DFT results

Th4Pd15Cd (P4/mmm) by DFT-r2SCAN → magnetic moment 0.00 Bohr magnetons per atom
(103) Ru3PdGa4 surface (P4/mmm) by DFT-r2SCAN → workfunction 4.66 eV
Au3PTe4 (Pmn21) by r2SCAN+rVV10 → density 8.17 g/cm3, E_hull (compound itself excluded from the hull) 199 meV per atom, atomisation energy per atom 3.01 eV per atom, total density of states (TDOS) at E_F 0.08 per eV per atom
triclinic nickel(II) metavanadate by r2SCAN+U (remark: without LO-TO splitting) → highest-frequency Γ mode without LO–TO splitting 1004 1/cm
InGa2AlO6 (P-1) by the RPA on the bulk modulus (on r2SCAN's orbitals) → RPA bulk modulus 174.1 GPa
Pd4InSi (Pnma) by DFT-PBEsol → density 10.25 g/cm3, E_hull (compound itself excluded from the hull) 18 meV per atom, total density of states (TDOS) at E_F 0.34 per eV per atom
CoPt3O6 (Cmmm) by DFT-r2SCAN → stabilisation energy of spiral magnetic order with respect to the lowest-energy collinear order 0.0 meV per magnetic atom, fraction of the spin-twist energy cost canceled by competing exchange interactions 35 %, angle away from parallel or antiparallel alignment for the spiral's nearest rotating spins 0.00 degrees, magnitude of the spin-spiral wave vector q 0 ° per nm
CaBeO2 (P3121) by DFT-r2SCAN → atomic volume 10.5 Å^3/atom
Mn5O8 (C2/m) by r2SCAN+U+rVV10 → ΔH_f -1.98 eV per atom
LiCuGe (P-6m2) by DFT-r2SCAN → density 5.58 g/cm3, E_hull (compound itself excluded from the hull) 49 meV per atom, atomisation energy per atom 3.31 eV per atom, total density of states (TDOS) at E_F 0.26 per eV per atom
CuNi2O4 (Fd-3m) by DFT-r2SCAN → density 6.09 g/cm3, E_hull (compound itself excluded from the hull) -15 meV per atom, atomisation energy per atom 4.51 eV per atom, total density of states (TDOS) at E_F 0.62 per eV per atom
Ba2NiUO6 (Fm-3m) by r2SCAN+U → density 7.61 g/cm3, E_hull (compound itself excluded from the hull) -11 meV per atom
Sc2GeS (R-3m) by DFT-r2SCAN → density 4.15 g/cm3, E_hull (compound itself excluded from the hull) 24 meV per atom, atomisation energy per atom 5.24 eV per atom, total density of states (TDOS) at E_F 0.20 per eV per atom
delafossite CuFeO2 (R-3m) by G0W0@HSE06 → G0W0/HSE06 lowest spin-allowed direct bandgap 1.95 eV, CBM exchange splitting (G0W0, HSE06 starting point) 0.00 eV, bandgap from single-shot GW on top of HSE06 1.76 eV, exchange splitting of the valence band maximum from G0W0 on top of HSE06 0.00 eV; vs experiment: band gap = 1.5 eV (delafossite, indirect, approximate)
YMgCu4 (F-43m) by DFT-r2SCAN → calculated E_gap 0.00 eV
ZrNiZn4 (Cmcm) by DFT-r2SCAN → atomic volume 15.0 Å^3/atom
Al2SnO5 (Cmcm) by a fit to the RPA's screening (on r2SCAN's bands) → screening wave vector 1.42 Å⁻¹
Fe6Ti4O15 (P-1) by r2SCAN+U (remark: the magnetic order is undecided) → largest atom-resolved magnetic moment 3.92 μB, spontaneous magnetization 0.71 T, energy of the lowest non-ferromagnetic order relative to the ferromagnetic state -50 meV per magnetic atom
AsSe2 (P21) by r2SCAN+rVV10 → ΔH_f -0.09 eV per atom
ordered Sr0.8Ca0.2Cl2 (Immm) by r2SCAN+rVV10 → magnetic moment 0.00 Bohr magnetons per atom
Bi3AsTe3 (P21/m) by r2SCAN+rVV10 → shear modulus 18.3 GPa, E 45 GPa
Ti2MnRh (Fm-3m), (211) surface, no spin by DFT-r2SCAN → surface energy 2.91 J m-2
BaMg2Sb2 (P-3m1) by DFT-HSE06 → calculated smallest valence-to-conduction band separation at the same k-point 2.14 eV
rubidium hexaboride (Pm-3m) by DFT-r2SCAN → ΔH_f -0.01 eV per atom